Computed values

Crystal; Symmetry; Theory; Result
MoW2Ru3Ni6; #12; r²SCAN; "mean distance from W to its 12 nearest neighbours 2.603 Å; mean distance from Mo to its 12 nearest neighbours 2.605 Å"
MoW2Rh5; Amm2; r²SCAN; mean distance from W to its 12 nearest neighbours 2.725 Å
Nb3Mo2WRu3Ni3; #2; r²SCAN; mean distance from W to its 12 nearest neighbours 2.724 Å
MnW2Co3Pt3Ni3; P-1; r²SCAN; mean distance from W to its 12 nearest neighbours 2.624 Å
WAu5; #10; r²SCAN; mean distance from W to its 12 nearest neighbours 2.879 Å